Calculated properties

According to r2SCAN, Ga on Al's site next to N on O's site in α-Al2O3 in R-3c (charge +3) has an Al Bader charge averaged over 2 atoms located 2.1 Å from the center of the defect of 2.51 e, a q_Bader(O) for one atom 2.1 Å from the defect center of -1.58 e, a q_Bader(O) for one atom 2.2 Å from the defect center of -1.08 e, a Bader charge on a single O atom at 2.3 Å from the defect centre, the lower of 2 distinct values there of -1.61 e, a net Bader charge of one oxygen atom located 2.3 Å from the center of the defect, for the higher-valued of 2 kinds of site there of -1.54 e and a q_Bader(Al) for one atom 2.5 Å from the defect center of 2.50 e.